Calculated properties

[r2SCAN+rVV10] bare Ir(111) slab, surface Ir atom (bonded to 9 Ir, and to O of the adsorbate; 0.1 Å above the adsorbate-free surface's top heavy atom) beside intact adsorbed HCOOH, areal coverage of 0.98 per square nanometer: Ir-Ir bond length (min) = 2.72 Å, maximum bond distance r_max(Ir–Ir) = 2.74 Å, Ir–O(ads) bond length = 2.16 Å